Simulation summary

At the LDA level, hexagonal MoTe2 (P-6m2) (under 2 GPa) shows an average electron effective mass of 0.43 m_e.

According to LDA, monoclinic CH7N7O4 (Pc) (remark: doubtful) has an average electron effective mass of 7.26 m_e.